First-principles data

[B2GP-PLYP-D3(BJ)//ωB97X-D3(BJ)] gas-phase dissociative electron attachment e⁻ + Nb(vinyl)Cl4 → Nb(vinyl)Cl3⁻ + Cl (remark: not checked against measurements): thermodynamic threshold energy at 0 K = 1.10 eV